DFT results

We ran scalar-relativistic r2SCAN on a pair of neutral Mo and Pb atoms in vacuum (lowest state found, impact parameter b = 0, vs. Ecm) (remark: not checked against measurements; lacks spin-orbit coupling, which matters here) and found that its distance of closest approach r0 at E = 1 eV is 2.137 Å, its distance of closest approach r0 at E = 3 eV is 2.016 Å, its distance of closest approach r0 at E = 10 eV is 1.808 Å, its distance of closest approach r0 at E = 30 eV is 1.567 Å and its distance of closest approach r0 at E = 100 eV is 1.262 Å.
When the gas-phase reaction Pb(OiPr)2 → Pb(OiPr) + OiPr is calculated with ωB97M(2)//PBE0-D3(BJ) (remark: not checked against measurements), the bond dissociation enthalpy at 298 K is 287.0 kJ/mol.